First-principles data

- ZnIn2SnAs4 (space group I-42m), Te substituting for As, 1 in 16: r2SCAN meta-GGA (remark: doubtful) substitution energy 0.52 eV
- trigonal Mg2O4Si (space group P-3m1, No. 164), Mn on the Mg site (Mn_Mg) (site 1 of 2), 1/12 substitution: r2SCAN meta-GGA substitution energy 2.04 eV
- Mg2Mo3O8 (space group P63mc), Si substituting for O (next to 2 Mg and 2 Mo), 1 in 16: WC (remark: doubtful: it includes the strain energy of another functional's geometry) substitution energy 4.42 eV
- Ra2ZnTeO6 (space group Fm-3m), Sb substituting for Zn, 1 in 4: PET-MAD-S 1.6 (machine-learned potential) substitution energy 2.62 eV
- tetragonal NbSbTa2 (space group P42/mmc, No. 131), Cr on the Nb site (Cr_Nb), 1/8 substitution: DFT (PBEsol) substitution energy 0.96 eV
- Au5Sn (space group R32), In substituting for Sn, 1 in 4: r2SCAN meta-GGA (remark: doubtful) substitution energy -0.48 eV
- Sr2InNbO6 (space group P21/c), Ge substituting for Nb, 1 in 4: SOGGA (remark: doubtful: it includes the strain energy of another functional's geometry) substitution energy 5.88 eV
- trigonal C2N3Nb3Ta2 (space group P3m1, No. 156), Se on the C site (Se_C) (next to 6 Ta), 1/8 substitution: r2SCAN meta-GGA substitution energy 1.63 eV
- Zr3SSe3Te2 (space group P3m1), Sb substituting for Te (site 1 of 2), 1 in 8: r²SCAN+D3(BJ) substitution energy 1.53 eV
- tetragonal NbSbSi (space group P4/nmm, No. 129), Bi on the Sb site (Bi_Sb), 1/8 substitution: optB88-vdW (remark: doubtful: it includes the strain energy of another functional's geometry) substitution energy 0.69 eV
- hexagonal AuC2SnZr4 (space group P-6m2, No. 187), Pt on the Au site (Pt_Au), 1/4 substitution: HSE06 hybrid DFT (remark: doubtful: it includes the strain energy of another functional's geometry) substitution energy -0.64 eV
- InGa3PAs3 (space group R3m), Cd substituting for In, 1 in 4: HSE06 hybrid DFT (remark: doubtful: it includes the strain energy of another functional's geometry) substitution energy 0.90 eV
- orthorhombic AlCu3Ni4 (space group Pmm2, No. 25), Hg on the Al site (Hg_Al), 1/4 substitution: SOGGA substitution energy 2.08 eV
- Ti2CrIr (space group Fm-3m), Ag substituting for Ir, 1 in 8: r2SCAN meta-GGA (remark: doubtful: it includes the strain energy of another functional's geometry) substitution energy 3.55 eV
- cubic AsCu3S4 (space group P-43m, No. 215), Li on the As site (Li_As), 1/8 substitution: optB88-vdW (remark: doubtful: it includes the strain energy of another functional's geometry) substitution energy -0.99 eV
- tetragonal As2Ba2Ca2O (space group I4/mmm, No. 139), Ge on the As site (Ge_As), 1/10 substitution: MACE-MPA-0 (machine-learned potential) substitution energy 1.97 eV